DFT (PBE) predicts that NaIn (space group No. 12) has a shortest interatomic distance involving In of 3.141 Å. PBE+D3(BJ) gives indium monotelluride (space group No. 12) a shortest interatomic distance involving In of 2.855 Å. PBE+D3(BJ) predicts that indium monosulfide (space group No. 12) has a shortest interatomic distance involving In of 2.553 Å.